Computed values

Task: estimate the HSE06 result for scandium at the hafnium position neighboring scandium at the hafnium position (Sc_Hf–Sc_Hf) in monoclinic HfO₂ (charge -1, spin 1/2, about C1 symmetry, nucleus: Sc with 7 O at 2.06 to 2.33 Å, part of the defect, 2.17 Å from the atom with the most spin) (remark: transition-metal guests' couplings missed their lab check; this charge is never the stable one).
Answer: principal ⁴⁵Sc hyperfine value (smallest in size) -12.8 MHz, principal ⁴⁵Sc hyperfine value (middle in size) -13.1 MHz, principal ⁴⁵Sc hyperfine value (largest in size) -13.7 MHz and core-polarization part of the isotropic ⁴⁵Sc hyperfine coupling 1.35 MHz